Computed values

We ran DFT-HSE06 on interstitial B in 4H-SiC [P63mc] (net spin 0 μB at charge +3 and 1 μB at charge +2, in a metastable form at charge +2) (remark: one vibration describes it poorly; from an extrapolated curve; such barriers missed their lab check, and real ones can be far lower) and found that its classical capture barrier from the configuration-coordinate curves (electron capture at charge +3) is 0.06 eV, its Marcus capture barrier (electron capture at charge +3) is 0.07 eV and its Marcus capture barrier (hole capture at charge +2) is 0.02 eV.
We ran ωB97M-V//r2SCAN+rVV10 on the reaction Ga* + 3 F* + 3 Hacac(g) → Ga vacancy + Ga(acac)3(g) + 3 HF(g) at a top Ga atom (originally bonded to 3 F and 2 O) on fluorinated β-Ga$_2$O$_3$(010) with 11.6×10¹⁴ F/cm² (periodic surface cell, 1.37 nm² in area) (remark: r2SCAN+rVV10 missed its lab check on which materials etch; the surface is metastable, as it has a lower form) and found that its overall reaction energy per atom removed is 3.53 eV.
We ran r2SCAN with half a core hole on an O atom (neighbours Ga at 1.90 Å (which has 4 O), Ga at 2.00 Å (5 O), In at 2.11 Å (5 O), Zn at 2.25 Å (5 O)) in amorphous InGaZnO4 (defect-free, quenched sample 3, 1 eV broadening, energy scale calibrated to ZnO's measured peak) (remark: such values missed their lab check; a learned potential made the glass) and found that its onset of the O K-edge absorption (where the cross-section reaches 0.25 Mb) is 532.42 eV, its centroid of the O K-edge absorption (over 528 to 548 eV) is 538.88 eV, its peak energy of the O K-edge absorption (1st of 2 peaks) is 534.4 eV and its peak energy of the O K-edge absorption (2nd of 2 peaks) is 538.1 eV.
We ran ωB97X-D3(BJ) on gaseous Fe(CO)3(NMe3)⁻ (doublet, anion of: tricarbonyl(trimethylamine)iron) and found that its Hirshfeld charge on the Fe atom is -0.14 e, its least positive Hirshfeld charge on one carbonyl ligand is -0.35 e, its most positive Hirshfeld charge on one carbonyl ligand is -0.29 e, its Hirshfeld charge on the trimethylamine ligand is 0.11 e, its Hirshfeld spin population on the Fe atom is 1.22 and its lowest Hirshfeld spin population on one carbonyl ligand is -0.09.
We ran DFT-r2SCAN on PdTa$_2$Se$_6$ [C2/m, monoclinic] (r2SCAN-optimized geometry with lattice parameters b < c < a) (remark: without dispersion, so weakly bound layers or chains may lie too far apart) and found that its mean Fermi velocity is 4.05 ×10⁵ m/s.
When gaseous Rh(iPr-amd) (name: (N,N'-diisopropylacetamidinato)rhodium) is calculated with B2GP-PLYP-D3(BJ)//ωB97X-D3(BJ) (remark: a ground state's spin is unsure), the electronic energy of the triplet relative to the singlet is 0.06 eV.
We ran r2SCAN+rVV10 on the reaction HfCp(NMe2)3 → C11H22HfN3* + H* (by C-H scission; HfCp(NMe2)3 = (cyclopentadienyl)tris(dimethylamido)hafnium) at a full inhibitor layer of diethyl sulfide (bound by Et2S → C2H5S* + C2H5*; 2.5 per nm²), less one molecule per cell, on pristine Ru(0001) (1.57 nm² of surface per supercell) and found that its reacting C-H distance at the transition state is 1.47 Å, its reacting H-Ru distance at the transition state is 1.67 Å and its reacting C-Ru distance at the transition state is 2.09 Å.
We ran r2SCAN+rVV10 on (0001)-oriented wurtzite GaN between short-circuited (110)-oriented NiAl electrodes (t = 8 cation planes, NiAl (CsCl type) strained to film, abrupt, single-domain, planes numbered along +P) (remark: not checked against measurements) and found that its density of states at the Fermi level in cation plane 1 is 0.014 per eV per cation, its density of states at the Fermi level in cation plane 2 is 0.0015 per eV per cation, its density of states at the Fermi level in cation plane 3 is 0.00029 per eV per cation, its density of states at the Fermi level in cation plane 4 is 8.7e-05 per eV per cation, its density of states at the Fermi level in cation plane 5 is 0.00021 per eV per cation and its density of states at the Fermi level in cation plane 6 is 0.0010 per eV per cation.